We ran r²SCAN on HSE06 geometries on a Cr atom occupying a La lattice site in A-lanthanum sesquioxide (charge 0, spin 3/2, about Cs symmetry, nucleus: O with 1 Cr at 1.93 Å and 3 La at 2.46 to 2.56 Å, 1.93 Å from the atom with the most spin, mean of 2 alike) and found that its eQV_zz/h at the ¹⁷O nucleus is -2.56 MHz and its local spin population from Voronoi analysis is 0.058 electrons.
When a Zn atom (bonded to 4 O at 1.95 to 2.03 Å) in amorphous indium gallium zinc oxide with an atomic ratio of In:Ga:Zn = 1:1:2 (sample 8, generated by quenching, no defect introduced) is calculated with LAK on r²SCAN geometries (remark: such values missed their lab check; a learned potential made the glass), the zinc-67 quadrupolar coupling C_Q is -12.4 MHz.
When the W–H complex (W(Hf)–H(i)) in baddeleyite-type hafnium(IV) oxide (μ_tot(q = +1) = 2 μB, μ_tot(q = 0) = 1 μB, q = +1 in a metastable atomic configuration) is calculated with DFT (r2SCAN) (remark: the spin is unsure; a lower electronic state was found; from an extrapolated curve; such values missed their lab check), the reorganisation energy λ for q = 0, starting at the q = +1 equilibrium geometry is 3.04 eV.
When interstitial H in amorphous In-Ga-Sn oxide (In:Ga:Sn = 1:1:1) (charge -1, as a hydroxyl whose O is bonded to Sn at 2.13 Å, In at 2.27 Å, with the next O 2.67 Å from H) is calculated with DFT (r2SCAN) (remark: a learned potential made the glass; this method's wavenumbers just missed their lab check), the O-H stretching frequency in the harmonic approximation is 3686 cm^-1, the length of the O–H bond is 0.969 angstrom and the q_Bader(H) is 0.56 e.
We ran DD-PBE0 + transition-state theory with r²SCAN prefactors on a-In-Ga-O (In:Ga = 3:1) containing an H_i defect (number of atoms: 180, sample index: 8) (remark: a learned potential made the glass; the activation energy is too high, to judge by measurements) and found that its log D (base 10, D in cm²/s) for the +1 charge state at 100 °C is -20.7, its log D (base 10, D in cm²/s) for the +1 charge state at 200 °C is -16.7, its log D (base 10, D in cm²/s) for the +1 charge state at 300 °C is -14.0 and its log D (base 10, D in cm²/s) for the +1 charge state at 400 °C is -12.2.
We ran HISS + one-dimensional multiphonon theory with HSE06 coupling on a Cr atom occupying a Sn lattice site in rutile tin(IV) oxide (M_tot = 2 μ_B at q = +2, M_tot = 1 μ_B at q = +1) (remark: the spin is unsure; other routes probably dominate; such values missed their lab check badly, and real capture can be far faster) and found that its electron trapping cross-section at room temperature, direct multiphonon mechanism, trap charge +2 before capture is 7.1e-24 cm².
When arsenic vacancy near the HfO2/GaAs(110) interface (depth 0.9 Å into GaAs from interface 1 (top GaAs(110)/HfO2 interface), bonded to 3 Ga and 1 Hf) is calculated with hybrid DFT (HSE06) (remark: one site in one model; one charge is only metastable; includes a wider rearrangement of the stack; not converged with the cell's size; this method missed its lab check; includes rebonding), the vertical transition level relative to the valence band maximum of GaAs, q = +2 → +1 is 0.73 eV, the lattice relaxation energy following the vertical +2 → +1 transition is 1.68 eV and the ΔQ (+2/+1) is 29.9 amu^½ Å.
When the AlH(CH3)2Cl* → Al(CH3)2Cl* + H* step on the (001) face of Al/Cu-terminated η2-CuAl, indexed with b < c < a is calculated with rev-vdW-DF2 (remark: this method puts whole depositions too far uphill), the energy of reaction with all species adsorbed separately is 0.03 eV.
When a Zn atom (bonded to 4 O at 1.93 to 2.06 Å) in amorphous oxide of In and Zn in the atomic ratio 1:5 (sample 5, generated by quenching, no defect introduced) is calculated with LAK on r²SCAN geometries (remark: such values missed their lab check; a learned potential made the glass), the zinc-67 quadrupolar coupling C_Q is -19.0 MHz.
When gaseous Mo((CH3)3CNH)Br3 is calculated with ωB97X-D3(BJ), the μ_tot is 5.58 D.
We ran DFT (r2SCAN) on an O atom (bonded to 4 Ga; 3.94 Å from the defect) at an O vacancy holding two H (charge +2; as one H on metal and a hydroxyl; the missing O was bonded to 3 Ga; nearest metals Ga at 1.8 Å, Ga at 2.1 Å, Ga at 2.1 Å, Ga at 3.1 Å and Ga at 3.6 Å) in amorphous In-Ga oxide (In:Ga = 1:5) (remark: such values missed their lab check; a learned potential made the glass) and found that its ¹⁷O quadrupolar coupling constant C_Q is -3.16 MHz and its EFG tensor asymmetry is 0.67.
When the S–Ti complex (S(C)–Ti(Si)) in 4H-carborundum (4H polytype, charge 0, spin 1, on the quasi-cubic site of C and the quasi-cubic site of Si, about C3v symmetry, nucleus: S with 3 Si at 2.16 to 2.17 Å and 1 Ti at 2.31 Å, part of the defect, 2.31 Å from the atom with the most spin) is calculated with hybrid DFT (HSE06), the ³³S nuclear quadrupole coupling constant is 10.0 MHz, the asymmetry parameter of the electric-field-gradient (EFG) tensor is 0.00, the local spin population from Voronoi analysis is 0.113 electrons, the atomic s spin population ρs (PAW sphere) is -0.005 electrons, the p-projected spin magnetization within the atom's PAW sphere is -0.022 electrons and the d-projected spin magnetization within the atom's PAW sphere is 0.044 electrons.